- Pd on Pd(100) at +2% strain, at 390 K and 0.3 ML/s: PBE activation energy for terrace diffusion 0.750 eV, downward interlayer diffusion barrier 0.844 eV
- Rh on Rh(100), at 600 K and 0.05 ML/s: VASP (PBE) activation energy for terrace diffusion 0.800 eV, downward interlayer diffusion barrier 1.03 eV, base-10 logarithm of the areal density of islands in cm⁻² 11.99, uncoated seed fraction at a nominal thickness of 1 ML 27.0 %, atoms incorporated in the seed via site exchange 0.0 %
- Au on the Pd(100) seed (−2% strain, 0.0014 ML/s deposition at 273 K): PBE activation energy for terrace diffusion 0.553 eV, downward interlayer diffusion barrier 0.483 eV